Calculated properties

At the r2SCAN level, Cs2Sn2Br5Cl (space group Pmc21) (remark: doubtful: the cell and its end members may not have kept one structure) shows a mixing energy relative to CsSnBr3 and CsSnCl3 in the Pnma structure of 5.987 meV/atom.